Calculations on the F_i–Mg_Si center in 4H-SiC (4H polytype, charge +1, spin 1, on the quasi-cubic site of Si, about Cs symmetry, nucleus: F with 1 C at 1.45 Å and 1 Mg at 1.78 Å, part of the defect, 2.53 Å from the atom with the most spin) with PBEsol on HSE06 geometries yield a net spin within the atom's Voronoi cell of 0.038 electrons.

Calculations on the Mn_Si defect in zinc-blende Si0.5Ge0.5 (an ordered alloy, charge -1, spin 2, about Cs symmetry, nucleus: Ge with 3 Si at 2.36 to 2.40 Å and 1 Mn at 2.47 Å, 2.47 Å from the atom with the most spin, mean of 2 alike) with HSE06 hybrid DFT (remark: may be spin-contaminated) yield a net spin within the atom's Voronoi cell of -0.046 electrons, an atomic s spin population ρs (PAW sphere) of -0.011 electrons, a p-projected spin magnetization within the atom's PAW sphere of -0.052 electrons and an atomic d spin population ρd (PAW sphere) of 0.007 electrons.

With PBEsol on HSE06 geometries, we obtain for the Zn_Ga–Fe_Ga center in GaN (charge -1, spin 5/2, about Cs symmetry, nucleus: Fe with 4 N at 1.92 to 1.98 Å, part of the defect and with the most spin) a net spin within the atom's Voronoi cell of 3.811 electrons.

With DD-PBE0 on HSE06 geometries, we obtain for Bi on Ge's site next to P on Ge's site in diamond-cubic Ge [Fd-3m] (at the measured lattice, charge +1, spin 1/2, about Cs symmetry, nucleus: Ge with 4 Ge at 2.43 to 2.44 Å, 3.76 Å from the atom with the most spin, mean of 2 alike) (remark: this charge is never the stable one) a net spin within the atom's Voronoi cell of 0.012 electrons.